With DFT (r2SCAN), we obtain for monoclinic Sr₂In₅Sn₄ (space group C2/m) an ωp of 3.91 eV, a √⟨v_F²⟩ of 6.76 ×10⁵ m/s, a figure of merit ρ0λ of 23.1 ×10⁻¹⁶ Ω m², a minimum plasma energy ħω_p of 3.12 eV, a largest intraband plasma frequency of 4.70 eV and a resistivity–mean free path product along the best axis of 17.7 ×10⁻¹⁶ Ω m².
With r2SCAN+rVV10, we obtain for tetragonal GdSbTe (space group P4/nmm) a NN Sb–Sb separation of 3.02 Å and a minimum gadolinium–tellurium bond distance d_min of 3.16 Å.